| crystal | symmetry | theory | orientation-averaged linear expansion coefficient α(300 K) [ppm/°C] | mean coefficient of linear thermal expansion from 300 to 1000 K [ppm/°C] | mean linear CTE at 300 K (full QHA) [ppm/°C] | Gruneisen constant at 300 K | thermal pressure slope α_V·K_T at 300 K [MPa/K] | zero-point volume expansion [% of volume] | measured |
|---|---|---|---|---|---|---|---|---|---|
| cubic Ba2CaTeO6 | Fm-3m | DFT (r2SCAN) | 10.6 | 11.8 | 11.3 | 1.63 | 3.6 | 0.68 | - |
| tetragonal RuO2 (ruthenium oxide) | P42/mnm | DFT (r2SCAN) | 4.6 | 6.0 | 4.7 | 1.19 | 3.5 | 0.67 | linear thermal expansion coefficient = 3.6 10⁻⁶/K (polycrystal, 293 K) |